First-principles data

| Formula | Symmetry | Method | Energy relative to the composition-weighted average of Ga3AlN4 and Ga3AlAs4 in their Pm forms [meV/atom] |
|---|---|---|---|
| monoclinic AlGa3As3N | Pm | DFT (PBEsol) | 181.0 |